Computed values

r2SCAN meta-GGA run on largely disordered CaNb on top of HfSiO4, interfacial oxygen 7 nm⁻² (remark: a learned potential made the glass) finished: Φm,vac (separated metal slab) = 2.739 eV
r2SCAN+rVV10 run on Im-3m Ta(110) on R-3m Al4C3(0001) (remark: this method failed a lab check: work of separation) finished: ideal work of separation (W_sep) = 2.29 J/m2